Simulation summary

When the (010) surface of Pd2AsTe (P21/c) (6.4 Å film) is calculated with PBEsol, the E_vac − E_F is 4.88 eV.

When a Hg-on-Ag substitution in RaAgSF (P4/nmm) (sublattice concentration 1/8) is calculated with r2SCAN+rVV10, the substitution energy is 1.04 eV.